At the r2SCAN on r2SCAN+rVV10 geometries level, a freestanding ZrO2 membrane with (011) faces and 8 cation layers, derived from the polar oIII polymorph (Pca2_1) (P ∥ c, 3 × (O → 2 F) per face, 38 Å² cell) (remark: not checked against measurements) shows an energy of the crystal that it was cut from relative to the bulk monoclinic (P21/c) phase of 50.0 meV per cation and a vacuum level at the polarization's positive face minus that at its negative face of -1.73 eV.
According to HSE06 on r2SCAN+rVV10 geometries, a freestanding HfO2 membrane with (001) faces and 4 cation layers, derived from the polar oIII polymorph (Pca2_1) (c-axis polarization, 2 H2O added to each side of the slab, in-plane cell area 26 Å²) (remark: not checked against measurements) has an energy of the crystal that it was cut from relative to the bulk monoclinic (P21/c) phase of 72.4 meV per cation.
According to one-shot HSE06 on r2SCAN+rVV10 orbitals and geometries, a freestanding Hf0.5Zr0.5O2 membrane with (011) faces and 4 cation layers, derived from the polar oIII polymorph (Pca2_1) (polar axis: c, ordering: alternate Hf and Zr planes, adsorbates: none) (remark: not checked against measurements) has an energy of the crystal that it was cut from relative to the bulk monoclinic (P21/c) phase of 66.1 meV per cation.